(010)-oriented LiO6SbW surface (No. 60), outermost layer 2 O, subsurface Li | DFT-r2SCAN | γ_surf: 0.33 J m-2
S4V3 (No. 176), interchange of one S atom and one V atom, charge: 0 | DFT-r2SCAN (remark: ends as another defect, in which an exchanged atom lies far from the site that it was given) | total energy change on exchanging the positions of two nearby atoms: 6.38 eV